Simulation summary

Formula  Space group  System  Theory  Remark  Result
tetragonal SrAg5In  I-4m2  -  SevenNet-l3i5 (machine-learned potential)  -  formation enthalpy -0.20 eV per atom
rhombohedral YHfP2  R-3m  -  HSE  -  formation enthalpy -1.64 eV per atom
monoclinic Cu2Al2STe3  C2  -  GGA-PBEsol  -  conduction-band effective mass 0.16 m0
tetragonal Ca4AsSeSCl  I-4m2  uniaxial strain ε = +0.5% along [100]  r²SCAN  -  c 11.84 Å; calculated density 3.134 g cm⁻³; nearest-neighbor distance averaged over all atoms 2.870 Å; d_min(Se–first shell) 2.918 Å; maximum distance from Se to its first-shell neighbors 3.036 Å; mean transverse strain ε_trans -0.081 %
rhombohedral ordered GaSe0.5S0.5  R3m  uniaxial strain ε = +1% along [1-100]  r2SCAN+D3(BJ)  -  calculated min. direct gap 1.544 eV
Cd2MgZn3O6  P1  -  MACE-MPA-0 (machine-learned potential)  -  bulk modulus B0 109 GPa
rhombohedral Sc2YAl2N5  R3m  -  SevenNet-0+D3(BJ) (machine-learned potential)  without LO-TO splitting  maximum zone-center phonon frequency (no LO-TO splitting) 697 cm^-1
cubic RuCuZn2  Fm-3m  -  PET-MAD-S 1.6 (machine-learned potential)  -  average volume per atom 12.8 Å³ per atom
rhombohedral La2NiTe  R-3m  -  PET-OMat-S (machine-learned potential)  -  lowest zone-centre optic mode frequency (negative when imaginary) 61.49 cm^-1
tetragonal Ti5TaIr2  P-4m2  -  GGA-PBEsol  -  lowest zone-centre optic mode frequency (negative when imaginary) 109.7 cm^-1
tetragonal KLiCdSe2  I-4m2  -  MVS  -  hole eff. mass (directional harmonic avg.) 0.782 m0
rhombohedral MgZn2Ga2O6  R3m  -  SevenNet-l3i5 (machine-learned potential)  -  Hill shear modulus 45.21 GPa; Hill-averaged Young's modulus 123.2 GPa; single-crystal elastic constant C11 213.3 GPa; single-crystal elastic constant C12 142.8 GPa; single-crystal elastic constant C13 94.70 GPa; single-crystal elastic constant C33 252.0 GPa
monoclinic Au2AsPSe8  C2  -  LDA  -  average volume per atom 24.4 Å³ per atom
rhombohedral Pd5Si  R32  -  SCAN+rVV10  -  average volume per atom 14.1 Å³ per atom
YAu2As2  P-3m1  -  PET-OMat-S (machine-learned potential)  without LO-TO splitting  maximum zone-center phonon frequency (no LO-TO splitting) 174 cm^-1
BaNiZn  P-6m2  -  HSE  -  average DOS within approximately ±0.2 eV of the Fermi level 0.438 states/eV per atom; ⟨vF⟩ 4.709 10⁵ m/s